When a C atom (in C4H14N3Sn; bonded to 3 H and N; one of 4 alike) of the adsorbed product of the step O-Sn(NMe2)3* + NH3 → O-Sn(NH2)(NMe2)2* + HNMe2 (earlier: Sn(NMe2)4 binds at O-H and loses NMe2 as HNMe2) on α-cristobalite SiO2(101) with 4.9 single silanols per nm² (coverage 0.61 per nm²) is calculated with PBEsol ΔSCF on r2SCAN+rVV10 geometries (remark: its lab check passed, but had no case like this; the product may have lower forms), the core-level C 1s binding energy (from the vacuum level of the adsorbate-free surface, calibrated to one measured line) is 291.29 eV.

When an O atom (bonded to 4 Zn; 2.86 Å from the defect) at an O vacancy holding one H (charge -1; as H on metal; the missing O was bonded to 1 In, 1 Ga and 1 Zn; nearest metals Ga at 1.4 Å, In at 1.7 Å, Zn at 2.2 Å, Zn at 3.3 Å and In at 3.5 Å) in a-InGaZnO4 is calculated with r²SCAN (remark: not checked against measurements; a learned potential made the glass; metals trap two of the electrons, and in HSE06 such forms are almost never as stable as charge +1; without the cell's charged background, about 0.2 eV higher per unit of positive charge; with the core hole its sign may differ), the initial-state O 1s binding-energy shift (relative to its element's mean in the defect-free film) is 0.24 eV and the initial-state O 1s binding-energy shift (relative to the same atom without the defect) is 0.45 eV.

We ran harmonic transition-state theory on r2SCAN+rVV10//rev-vdW-DF2 on the reaction CCHCHCCHC* → CHCCHCHC* + C* on Ru(10-11) (remark: the same calculation in rev-vdW-DF2 missed its lab check on barriers; the barrier may be too low, as DFT didn't follow the whole path) and found that its log10 of the forward rate constant in s⁻¹ (200 °C) is -0.5, its log10 of the forward rate constant in s⁻¹ (300 °C) is 2.0, its log10 of the forward rate constant in s⁻¹ (400 °C) is 3.7 and its log10 of the backward rate constant in s⁻¹ (300 °C, per site at unit coverages) is -0.1.